DFT results

[r2SCAN+rVV10] CaBrCl (calcium bromide chloride) (space group Pca2₁, #29): V/N = 26.5 Å³/atom
[r2SCAN meta-GGA] CuBS2 (space group I-42d): m_e* = 0.46 m₀
[r2SCAN+rVV10, harmonic] RbAuTe (space group P63/mmc): phonon cutoff frequency from r2SCAN = 160 cm-1, r²SCAN minimum phonon frequency (negative if imaginary, otherwise set to 0) = 0 cm-1, r2SCAN-calculated lowest optical vibrational frequency at Γ (minus sign for imaginary modes) = 32 cm-1, average vibrational frequency of Te (r2SCAN) = 102 cm-1, 1D u_rms(Te) at 0 K (r2SCAN) = 0.0422 Å, r²SCAN average force constant of tellurium = 93 N/m
[HSE06 hybrid DFT] trigonal antimony triiodide: calculated minimum direct energy gap = 2.61 eV; vs experiment: band gap = 2.2 eV
[DD-r2SCANH with spin-orbit coupling] NZP-type cesium zirconium phosphate: calculated energy gap = 8.46 eV
[r2SCAN meta-GGA] NaReO₃ (space group Pm3̄m, #221): square root of the Fermi-surface average of v_F² = 6.16 10⁵ m/s
[r2SCAN+rVV10] K3Be4(P3O10)(PO4)2 (space group C2): V/N = 13.1 Å³/atom
[HSE06 hybrid DFT] CsHgCl (space group P4/nmm, #129): magnetic moment per atom = 0.00 Bohr magnetons per atom